WC predicts that TlYSSe (space group P-6m2, #187) (-1.2% uniaxial strain along [0001]) has a volume of 26 Å³/atom.